First-principles data

crystal	space group	system	method	remark	result
GaN	P63mc	wurtzite structure, in uniaxial strain normal to (10-10), lateral lattice held	r²SCAN	-	lowest normal-mode frequency of a small supercell at tensile strain ε = 15% (centre-of-mass translations omitted, negative for an unstable mode) 3.14 THz
metathesis reaction TaBr₅ + SiCl₄ → TaBr₄Cl + SiBrCl₃ in the gas phase	-	-	transition-state theory with Eckart tunneling on ωB97M-V//ωB97X-D3(BJ)	not checked against measurements	log₁₀ of the rate coefficient in cm³ molecule⁻¹ s⁻¹ at 100 °C in the high-pressure limit -28.4; log₁₀ of the rate coefficient in cm³ molecule⁻¹ s⁻¹ at 200 °C in the high-pressure limit -25.6; log₁₀ of the rate coefficient in cm³ molecule⁻¹ s⁻¹ at 300 °C in the high-pressure limit -23.8; log₁₀ of the rate coefficient in cm³ molecule⁻¹ s⁻¹ at 400 °C in the high-pressure limit -22.5